monoclinic Ni5Fe3Mn2 (#10); DFT-PBE; N(E) within ~0.2 eV of EF: 0.747 states/eV per atom; spin polarization around the Fermi energy: -35.34 %; highest spin magnetic moment among all atomic sites: 3.310 μ_B
tetragonal NbZrBa2O6 (#123); DFT-PBEsol; N(E) within ~0.2 eV of EF: 0.217 states/eV per atom
hexagonal Pd6GeSi2 (#189), +3% (0001) biaxial strain, out-of-plane dimension fixed; r2SCAN+rVV10; N(E) within ~0.2 eV of EF: 0.212 states/eV per atom
trigonal PtSnTaS6 (#156), 1 GPa; DFT (LDA); N(E) within ~0.2 eV of EF: 0.230 states/eV per atom
β-ZnNi (#221); DFT-PBEsol; N(E) within ~0.2 eV of EF: 0.581 states/eV per atom; mean Fermi speed: 4.800 10⁵ m/s
tetragonal MoNbN2 (#123); DFT-PBEsol; N(E) within ~0.2 eV of EF: 0.623 states/eV per atom; mean Fermi speed: 5.375 10⁵ m/s
tungsten ditelluride, two-dimensional crystal; DFT (LDA); N(E) within ~0.2 eV of EF: 0.170 states/eV per atom
rock salt titanium nitride (#225); DFT-PBEsol; N(E) within ~0.2 eV of EF: 0.405 states/eV per atom; mean Fermi speed: 7.283 10⁵ m/s; ħω_p (directional average): 7.863 eV; directionally averaged resistivity–mean free path product: 5.951 10⁻¹⁶ Ω m²; vs measured: plasma energy = 7 eV
orthorhombic Ta3As5 (#47), 4 GPa; DFT-r2SCAN; N(E) within ~0.2 eV of EF: 0.502 states/eV per atom
tetragonal FeCrTi2 (#123), same cell size and shape as V2CrFe; DFT-PBEsol; N(E) within ~0.2 eV of EF: 0.834 states/eV per atom; mean Fermi speed: 4.287 10⁵ m/s
double perovskite La2CrFeO6 (R-3), -3% uniaxial strain along [0001], other dimensions held; revTPSS (remark: not the ground state); N(E) within ~0.2 eV of EF: 0.655 states/eV per atom; spin polarization around the Fermi energy: -13.96 %; highest spin magnetic moment among all atomic sites: 2.717 μ_B
rhombohedral NbYCS (#160), 6 GPa; DFT-PBEsol; N(E) within ~0.2 eV of EF: 0.275 states/eV per atom; mean Fermi speed: 3.670 10⁵ m/s
HfZrN2 (P4/nmm), +2.4% shear strain between [100] and [001]; DFT-PBEsol; N(E) within ~0.2 eV of EF: 0.299 states/eV per atom; strain energy: 2.748 meV atom⁻¹; τ_shear: 3.061 GPa
monoclinic TiW2ZrSi4 (#6), biaxial ε∥ = -0.75%, (001) plane; DFT-r2SCAN; N(E) within ~0.2 eV of EF: 0.614 states/eV per atom
rhombohedral AlTa3ZrC5 (#160), -2.25% [0001] uniaxial strain; DFT (LDA); N(E) within ~0.2 eV of EF: 0.229 states/eV per atom; strain energy: 8.116 meV atom⁻¹; tension-positive uniaxial stress: -10.54 GPa
cubic indium antimonide (#225), same cell size and shape as InAs; DFT-PBEsol; N(E) within ~0.2 eV of EF: 0.499 states/eV per atom; mean Fermi speed: 11.21 10⁵ m/s
rhombohedral ZrHfC2 (#166); AM05; N(E) within ~0.2 eV of EF: 0.151 states/eV per atom; mean Fermi speed: 5.799 10⁵ m/s
HfTiTaNbN4 (P2/m); DFT-PBE; N(E) within ~0.2 eV of EF: 0.382 states/eV per atom
PbTiSe2Te2, two-dimensional crystal, same cell size and shape as TiSnSe2Te2; rVV10; N(E) within ~0.2 eV of EF: 0.481 states/eV per atom
BiRuFe2O6 (R3); DFT-PBE (remark: not the ground state); N(E) within ~0.2 eV of EF: 0.793 states/eV per atom; spin polarization around the Fermi energy: 4.37 %; highest spin magnetic moment among all atomic sites: 3.860 μ_B
rhombohedral Al4C2Sn (#160); DFT-PBE; N(E) within ~0.2 eV of EF: 0.232 states/eV per atom
TiWN2 (P-6m2); DFT-PBE; N(E) within ~0.2 eV of EF: 0.220 states/eV per atom; mean Fermi speed: 2.392 10⁵ m/s
orthorhombic PdMn3 (#25); DFT (LDA); N(E) within ~0.2 eV of EF: 1.257 states/eV per atom; mean Fermi speed: 2.313 10⁵ m/s
yttrium monochloride, two-dimensional crystal, +1.2% in-plane biaxial strain; DFT-PBE; N(E) within ~0.2 eV of EF: 1.715 states/eV per atom